Calculated properties

DFT (PBE) gives a freestanding sheet of ZrTaSe4 a mean distance to the nearest neighbour of 2.633 Å, a height between the outermost atoms of 3.282 Å, a lattice constant a of 3.632 Å, a lattice constant b of 6.311 Å and a mean distance from the Zr site to its 6 nearest neighbours of 2.692 Å.